formula	system	method	remark	result
α-cristobalite SiO2(101) surface with 4.9 single silanol groups per nm²	C atom (in C2H5F4W; bonded to 3 H and C) of the adsorbed product of the step O-WF5* + BEt3 → O-WEtF4* + BEt2F (earlier: WF6 binds at O-H and loses F as HF), adsorbed at a surface density of 0.61 × 10¹⁴ per cm²	HSE06 ΔSCF on r2SCAN+rVV10 geometries	not checked against measurements; the product may have lower forms	core-level C 1s binding-energy shift (relative to C bonded to 3 H and C in gaseous BEt3) -0.07 eV
clean (110) surface of molybdenum	C atom (in C3H9Si; bonded to 3 H and Si) of the adsorbed product of the step SiHMe3 → SiMe3* + H*, adsorbed at a surface density of 0.89 × 10¹⁴ per cm²	PBEsol ΔSCF on r2SCAN+rVV10 geometries	not checked against measurements; the product may have lower forms	core-level C 1s binding-energy shift (relative to C bonded to 3 H and Si in gaseous SiHMe3, after adding the adsorbate-free surface's work function) -1.40 eV
bare amorphous InGaZnO4	C atom (bonded to 2 H and C, and to Zn of the surface) of intact adsorbed GaEt3, coverage 0.86 per nm²	HSE06 ΔSCF on r2SCAN+rVV10 geometries	not checked against measurements; one small patch, and a learned potential made the glass; partly dissociated, with a bond stretched by over 18%; at best metastable, as a reacted form is lower	core-level C 1s binding-energy shift (relative to C bonded to 2 H, C and Ga in gaseous GaEt3) 0.54 eV
clean α-Al2O3(0001) surface	C atom (bonded to H, 2 C and N; one of 2 alike) of intact adsorbed SiH3(NiPr2), adsorbed at a surface density of 0.73 × 10¹⁴ per cm²	r2SCAN ΔSCF on r2SCAN+rVV10 geometries	not checked against measurements; at best metastable, as a reacted form is lower	core-level C 1s binding-energy shift (relative to C bonded to H, N and 2 C in gaseous SiH3(NiPr2)) -0.20 eV; initial-state part of the C 1s shift (relative to C bonded to H, N and 2 C in gaseous SiH3(NiPr2)) 0.75 eV; final-state (screening) part of the C 1s shift (relative to C bonded to H, N and 2 C in gaseous SiH3(NiPr2)) -0.95 eV